formula, symmetry, method, shear elastic modulus [GPa], E-modulus [GPa]
Sc2IrO6, P321, r²SCAN, 69, 182